[r2SCAN+rVV10] Rb2ZrBr6(111) surface (space group Fm-3m, No. 225), 18.4 Å film: ionization energy = 6.56 eV
[GGA-PBEsol] CoTiRhSe4(010) surface (space group Cm, No. 8), 3.5 Å film: ionization energy = 4.89 eV